Calculated properties

Ag2Mg6Y in P4/mmm
functional: r2SCAN
reflectance at 450 nm: 83 %
reflectance at 550 nm: 80 %
reflectance at 633 nm: 77 %
reflectance at 650 nm: 76 %